r2SCAN gives a freestanding sheet of CdPSe2S an ionization potential of 6.07 eV.
rMS-RPBEl gives the (110) surface of Sc2AsSb (P4/mmm) (16.9 Å film) a DOS within ~0.2 eV of EF of 0.100 states/eV per atom.
MACE-MPA-0 (machine-learned potential) predicts that lithium incorporated on the copper sublattice (LiCu) (site 2 of 2) in orthorhombic CuTa2O6 (Immm, #71) (on 1 of 4 sublattice sites) has an energy of substitution of -2.66 eV.
LDA predicts that a neutral gallium-on-zirconium antisite (GaZr) in tetragonal Zr2GaSb3 (P-4m2, #115) (supercell of 24 atoms) has a DOS within ~0.4 eV of EF of 0.506 states/eV per atom.